HSE06 run on bixbyite In2O3 (Ia-3), Ir on In's site, charge +1, spin 1/2, on the In site with 6 O at a mean 2.18 Å, about Ci symmetry, nucleus: In with 6 O at 2.11 to 2.29 Å, 3.35 Å from the atom with the most spin, mean of 2 alike (remark: the isotropic part lacks core polarization) finished: ¹¹⁵In isotropic hyperfine constant = 151 MHz, axial component of the ¹¹⁵In hyperfine tensor, (A∥ − a_iso)/2 = 7.20 MHz